DFT results

r2SCAN+rVV10 gives charge-compensated Mg-doped tetragonal Hf0.5Zr0.5O2 (P42/nmc) with Mg on 6.25% of cation sites and vacancies on 3.12% of O sites (in-plane cell vectors of the polar phase's (001) plane scaled by +2% biaxial strain, own orientation of lowest energy, one special quasi-random Hf15Zr15Mg2O62 cell) (remark: not checked against measurements; the tetragonal cell is distorted, and is tetragonal only on average) a mean optical permittivity of 4.72.
rev-vdW-DF2 gives the band of the Mo-Cl stretch of Cl bonded to Mo (one mode per cell) at the reacting site after the step MoO2Cl2 → MoOCl2* + O* on clean (0001) surface of ruthenium (A_cell = 1.0 nm²) (remark: not checked against measurements; the product may have lower forms) an infrared intensity (per cell, field normal to the surface) of 33 km/mol.
PBE0-D3(BJ)//ωB97X-D3(BJ) gives gaseous W(C2H4)(CO)5 (name: pentacarbonyl(ethylene)tungsten) (remark: not checked against measurements) a vertical ionization energy of 8.03 eV and an adiabatic ionization energy of 7.92 eV.
r2SCAN on HSE06 geometries gives a N interstitial defect (N_i) in baddeleyite-type hafnium oxide (charge 0, spin 1/2, about C1 symmetry, nucleus: N with 1 O at 1.39 Å and 3 Hf at 2.19 to 2.77 Å, part of the defect and with the most spin) a quadrupole coupling eQVzz/h of ¹⁴N of -6.20 MHz and a net spin on the atom (in its Voronoi cell) of 0.696 electrons.